Simulation summary

1. Cu4O2SeS (P2), 1 + 1 superlattice: MACE-MPA-0 (machine-learned potential) (remark: doubtful) bulk elastic modulus 85 GPa
2. CdBr2, sheet, two layers, parallel, Br over Br: rev-vdW-DF2 conduction band minimum below the vacuum level 4.38 eV
3. ZrAsBr, sheet, two layers, turned 180°, As over Br: HSE06@PBE (remark: doubtful) ionisation energy 5.04 eV
4. CdPbSSe (No. 160): PBEsol ΔEf -0.53 eV/atom
5. BiLiO6SnTi (No. 146), 1 + 1 superlattice: PBEsol computed VBM–CBM gap 2.29 eV
6. Co2PdPtNi2 (P3m1), 1 + 1 superlattice: PBE density of states within about 0.4 eV of the Fermi energy 1.162 states/eV per atom, near-EF spin polarization -64.63 %, largest atomic spin magnetic moment 1.843 Bohr magnetons
7. AlInMnNi (No. 123), 2 + 2 superlattice: PBE net magnetic moment μ 0.65 μB/atom
8. SnS2 (stannic sulfide), freestanding sheet: PBEsol+D3 conduction band minimum below the vacuum level 5.32 eV
9. ordered Ga0.5Al0.5Sb (No. 8): WC (remark: doubtful: it includes the strain energy of another functional's geometry) ΔEf -0.14 eV/atom
10. ordered PbSnSTe0.5Se0.5 (No. 6), 1 + 1 superlattice: PBE ΔEf -0.43 eV/atom
11. Y2HfTiC8 (Pmmm), 1 + 1 superlattice: PBE volume 10.0 Å³/atom
12. La3Lu (Imm2): r2SCAN+SOC computed VBM–CBM gap 0.00 eV
13. CdCl2 (cadmium dichloride), freestanding sheet: MS2 ionisation energy 8.27 eV
14. CoNiAs2 (P-3m1): SevenNet-0 (machine-learned potential) ΔEf -0.31 eV/atom
15. SnSeTe, sheet, two layers, parallel, Te over Te: LDA (VWN) computed VBM–CBM gap 0.00 eV
16. S2Se2SnV (No. 156), 2 + 2 superlattice: PBE+D3(BJ) ΔEf -0.55 eV/atom
17. As2CoMnP2 (No. 3), 2 + 2 superlattice: LDA density of states within about 0.4 eV of the Fermi energy 0.472 states/eV per atom, near-EF spin polarization -19.02 %, largest atomic spin magnetic moment 0.488 Bohr magnetons
18. AgAuInSn (No. 10), 2 + 2 superlattice: PBEsol calculated density 10.10 g/cm3, mean nearest-neighbour distance 2.807 Å, unit cell dimension a 7.253 Å, unit cell dimension b 4.367 Å, unit-cell edge length c 11.18 Å, conventional unit cell angle β 90.22 degrees
19. As2Nb2P2TaV (No. 31), 2 + 2 superlattice: PET-OMAD-S (machine-learned potential) G_Hill 93.81 GPa, E_VRH 237.9 GPa
20. cubic CsPbF3 (Pm-3m): GW (G0W0@PBE) computed VBM–CBM gap 4.71 eV
21. CuPt (No. 123), 1 + 1 superlattice: RPBE (remark: doubtful) density of states within about 0.4 eV of the Fermi energy 0.833 states/eV per atom
22. Pd (Fm-3m): PBE (remark: doubtful) density of states within about 0.4 eV of the Fermi energy 1.679 states/eV per atom
23. AgPt (No. 47), 3 + 3 superlattice: PBE average nearest-neighbor distance around Pt (CN = 12) 2.840 Å
24. ordered Zr0.5Ti0.5 (No. 164), 2 + 2 superlattice: PBEsol ρ × λ parallel to the c axis 20.68 10⁻¹⁶ Ω m²